Simulation summary

* tetragonal SiS2 (I-42d), (110) surface: DFT (r2SCAN) E_vac − E_VBM 7.03 eV
* SnPO3Cl3 (C2/m), (001) surface: DFT (r2SCAN) E_vac − E_VBM 8.21 eV
* rubidium polyphosphate(1 1 1) surface (Cmcm): DFT (r2SCAN) E_vac − E_VBM 6.97 eV
* melilite-type distrontium magnesium disilicate(1 0 1) surface: DFT (r2SCAN) E_vac − E_VBM 5.45 eV